DFT results

With DFT-r2SCAN, we obtain for Sc5 Si3(0001) surface (P6$_{3}$/mcm, No. 193) a DFT-r2SCAN adsorption energy of atomic oxygen of -3.375 eV.
Calculations on Co5 Fe11(110) surface (P4/mmm, No. 123) with DFT-r2SCAN yield a DFT-r2SCAN adsorption energy of atomic oxygen of -1.248 eV.